DFT results

Sb4S3Se3 [P2/m]
functional: r2SCAN+D3(BJ)
average nearest-neighbor distance at the 6-coordinate Sb site: 2.829 angstrom

TaNb3As2Sb2 [Cm]
functional: PBE
average nearest-neighbor distance at the 6-coordinate Sb site: 2.816 angstrom

TaSbO$_5$ [Pm, monoclinic]
functional: PBE
average nearest-neighbor distance at the 6-coordinate Sb site: 1.999 angstrom